DFT results

r2SCAN meta-GGA gives SrPbZr<sub>2</sub>O<sub>6</sub> (Pmm2) (in the unit cell of CaPbZr<sub>2</sub>O<sub>6</sub>) a mean NN distance of 2.133 Å and a Sr-site bond length averaged over the 4 nearest neighbours of 2.673 Å.
DFT-LDA predicts that a 2D sheet of Zr<sub>4</sub>S<sub>4</sub>Te<sub>3</sub>Se has a mean NN distance of 2.611 Å, a separation of the outermost nuclei along the surface normal of 3.245 Å, an a-axis lattice constant of 7.398 Å and a Zr-site bond distance averaged over the first neighbor shell of 2.636 Å.
DFT (PBE) gives TiVSi<sub>4</sub> (Amm2) (in the unit cell of TiNbSi<sub>4</sub>) a mean NN distance of 2.520 Å and a V-site bond length averaged over the 10 nearest neighbours of 2.668 Å.
DFT (PBEsol) gives BiCuCoSn (P3m1) (on the lattice of AuCuCoSn) a mean NN distance of 2.473 Å and a Bi-site bond length averaged over the 6 nearest neighbours of 2.606 Å.
DFT-LDA gives SnGe<sub>6</sub>Pb (P3m1) ((0001)-plane biaxial strain: +2.25%, cell clamped out of plane) a mean NN distance of 2.538 Å, a smallest first-neighbour distance of tin of 2.613 Å and a maximum distance from Sn to its first-shell neighbors of 2.668 Å.
DFT (PBEsol) predicts that cubic AlAs (sheared by +2.25% between the [110] and [001] axes) has a mean NN distance of 2.450 Å, a smallest first-neighbour distance of arsenic of 2.450 Å and a maximum distance from As to its first-shell neighbors of 2.471 Å.
PBE+D3(BJ) predicts that CdZnAsBr (R3m) (in the unit cell of CdZnAsI) has a mean NN distance of 2.528 Å and a Br-site bond length averaged over the 3 nearest neighbours of 2.811 Å.
rev-vdW-DF2 gives GeBi<sub>2</sub>Sb<sub>2</sub>Te<sub>7</sub> (P-3m1) ((0001)-plane biaxial strain: -3.6%, cell clamped out of plane) a mean NN distance of 3.008 Å, a smallest first-neighbour distance of bismuth of 3.035 Å and a maximum distance from Bi to its first-shell neighbors of 3.200 Å.
DFT (PBE) predicts that GeSi<sub>3</sub>C<sub>3</sub>Sn (P3m1) (+1.6% axial strain along [11-20] at fixed cross-section) has a mean NN distance of 1.972 Å, a smallest first-neighbour distance of tin of 2.141 Å and a maximum distance from Sn to its first-shell neighbors of 2.146 Å.
r2SCAN meta-GGA predicts that Nb<sub>2</sub>O<sub>5</sub> (P2/m) (-3% axial strain along [010] at fixed cross-section) has a mean NN distance of 1.890 Å, a smallest first-neighbour distance of oxygen of 1.886 Å and a maximum distance from O to its first-shell neighbors of 2.235 Å.
DFT (PBEsol) gives AlVN<sub>2</sub>H (P-6m2) ((0001)-plane biaxial strain: +2%, cell clamped out of plane) a mean NN distance of 1.842 Å, a smallest first-neighbour distance of vanadium of 2.056 Å and a maximum distance from V to its first-shell neighbors of 2.056 Å.
DFT (PBE) predicts that lime (CaO) ((001)-plane biaxial strain: +3%, cell clamped out of plane) has a mean NN distance of 2.420 Å, a smallest first-neighbour distance of calcium of 2.420 Å and a maximum distance from Ca to its first-shell neighbors of 2.492 Å.
DFT (PBEsol) predicts that InScO<sub>3</sub> (R3c) (in the unit cell of InGaO<sub>3</sub>) has a mean NN distance of 2.008 Å and a Sc-site bond length averaged over the 6 nearest neighbours of 2.058 Å.
DFT (PBE) gives SrC2 (I4/mmm) (on the lattice of BaC2) a mean NN distance of 1.844 Å and a Sr-site bond length averaged over the 10 nearest neighbours of 3.134 Å.
DFT (PBEsol) gives In<sub>3</sub>GaSe<sub>4</sub> (I-42m) (in the unit cell of In<sub>3</sub>GaTe<sub>4</sub>) a mean NN distance of 2.734 Å and a Se-site bond length averaged over the 2 nearest neighbours of 2.560 Å.
DFT (PBEsol) gives SnCrO5 (Pm) (on the lattice of SnMoO5) (remark: doubtful) a mean NN distance of 1.825 Å and a Cr-site bond length averaged over the 6 nearest neighbours of 1.888 Å.
DFT (PBE) predicts that a 2D sheet of Mo<sub>3</sub>WS<sub>8</sub> (biaxially strained in plane by +0.8%) has a mean NN distance of 2.417 Å, a separation of the outermost nuclei along the surface normal of 3.112 Å, a smallest first-neighbour distance of molybdenum of 2.416 Å and a maximum distance from Mo to its first-shell neighbors of 2.423 Å.
DFT (PBEsol) gives IrCoNi<sub>2</sub>Si<sub>4</sub> (Pm) ((001)-plane biaxial strain: +3%, cell clamped out of plane) a mean NN distance of 2.332 Å, a smallest first-neighbour distance of silicon of 2.308 Å and a maximum distance from Si to its first-shell neighbors of 2.787 Å.
r2SCAN meta-GGA predicts that TiWO5 (Pmn21) (+6.75% shear strain between [010] and [001]) has a mean NN distance of 1.809 Å, a smallest first-neighbour distance of tungsten of 1.761 Å and a maximum distance from W to its first-shell neighbors of 2.115 Å.
DFT (PBE) predicts that Ta<sub>2</sub>Co (I4/mcm) ((001)-plane biaxial strain: +2%, cell clamped out of plane) has a mean NN distance of 2.599 Å, a smallest first-neighbour distance of cobalt of 2.488 Å and a maximum distance from Co to its first-shell neighbors of 2.654 Å.
DFT (PBE) predicts that a 2D sheet of WTaS<sub>4</sub> has a mean NN distance of 2.436 Å, a separation of the outermost nuclei along the surface normal of 3.136 Å, an a-axis lattice constant of 3.272 Å, a b of 5.684 Å and a Ta-site bond length averaged over the 6 nearest neighbours of 2.465 Å.
PBE+D3(BJ) gives CdI2-type SnSe<sub>2</sub> ((0001)-plane biaxial strain: +2%, cell clamped out of plane) a mean NN distance of 2.751 Å, a smallest first-neighbour distance of tin of 2.751 Å and a maximum distance from Sn to its first-shell neighbors of 2.751 Å.
r2SCAN meta-GGA predicts that Hf<sub>2</sub>ZrTiO<sub>8</sub> (C222) (+1.6% axial strain along [001] at fixed cross-section) has a mean NN distance of 2.020 Å, a smallest first-neighbour distance of titanium of 1.972 Å and a maximum distance from Ti to its first-shell neighbors of 2.043 Å.
DFT (PBEsol) gives HfMoN2 (P-6m2) (+1.5% shear strain between [11-20] and [0001]) a mean NN distance of 2.177 Å, a smallest first-neighbour distance of hafnium of 2.274 Å and a maximum distance from Hf to its first-shell neighbors of 2.309 Å.